Formula  Symmetry  Case  Functional  Remark  Result
metal-ferroelectric-metal stack of (001)-oriented Pca2_1 Hf0.5Zr0.5O2 and Ta(001) electrodes at zero bias  -  single-domain cation-ordered film of 8 cation layers, sharp interfaces, bcc Ta electrodes strained to the film lattice, P relative to cubic fluorite  r²SCAN+rVV10  this method missed its lab check; includes any change in the interface's bonding  change in the electron barrier on polarization switching (pointing away from the electrode minus toward it) 0.31 eV; effective screening length 0.027 Å
coherent, periodic multilayer of rock-salt-type MgO and CaO with layers parallel to (111)  -  cation planes per layer: 2/2, stress: 0, space group: R-3m, axes: pseudocubic, a ≤ b ≤ c  r²SCAN+rVV10  not checked against measurements  lattice constant a 4.494 Å; lattice constant b 4.494 Å; lattice constant c 4.494 Å; volume per formula unit 22.69 Å³; largest deviation of a cell angle from 90° 0.2 degrees
fluorinated m-HfO2(001) with 7.6 bridging F/nm²  -  N atom (in H6NSi2; bonded to 2 Si, and to Hf of the surface) of reacted trisilylamine (split into H6NSi2 (on Hf) and SiH3 (on O)), coverage = 0.95/nm2  HSE06 ΔSCF on r²SCAN+rVV10 geometries  its lab check passed, but had no case like this; one of several forms of this termination; the surface is metastable, as it has a lower form; other products may be lower  core-level N 1s binding energy (from the vacuum level of the adsorbate-free surface, calibrated to one measured line) 402.36 eV
silicon  Fd-3m  Li_i at the Lomer dislocation, Burgers vector 1/2⟨110⟩, line along ⟨110⟩, glide plane (001), core structure: 5/7 ring, one defect per 15.4 Å of line  HSE06 on r²SCAN geometries  not checked against measurements; the crystal between the cell's cores is strongly sheared  most stable charge state (at the core, Fermi level at mid-gap) 1 e; most stable charge state (in the bulk, Fermi level at mid-gap) 1 e
4H-SiC  P63mc  vacancy of Si next to interstitial F, on the hexagonal site of Si, net spin 0 μB at charge +1 and 1 μB at charge 0  r²SCAN  the same atoms are lower as another defect; the spin is unsure; such energies were too low in their lab check  vertical emission energy if radiative (electron capture at charge +1) 2.37 eV; vertical photoionization energy (hole release from charge +1) 0.23 eV
theta-aluminum oxide  -  nearest-neighbor V_Al–N_O pair, charge -3, spin 1/2, on the Al site with 4 O at a mean 1.77 Å and the O site with 3 Al at a mean 1.83 Å, about Cs symmetry, nucleus: N with 2 Al at 1.92 Å, part of the defect and with the most spin  HSE  -  net p spin on the atom (in its PAW sphere) 0.565 electrons
near-interface arsenic dangling bond (backed by two gallium atoms and one aluminum atom) in a stack of Al2O3 on arsenic-terminated GaAs(001)  -  1.0 Å into the GaAs from interface 2, the lower As-terminated (001) face of GaAs against Al2O3, total charge +1, reaction: among the atoms of As-H, a step that breaks As-H and forms As-H and As-As  r²SCAN  one path at one site in one model; not checked against measurements  reaction energy (final less initial state) -0.35 eV
dissociation of adsorbed SiCl3OH into adsorbed SiCl2OH and Cl on the O-covered, Si-terminated Mo3Si(110) surface (11.8 O nm⁻²)  -  lateral cell area: 1.35 nm²  harmonic transition-state theory on optB88-vdW//rev-vdW-DF2  the same calculation in rev-vdW-DF2 missed its lab check on clean surfaces' barriers; the layer has a lower arrangement that the search missed; the surface itself rearranges  log10 of the reaction probability per collision from the gas (300 °C, if the layer doesn't block it) -6.9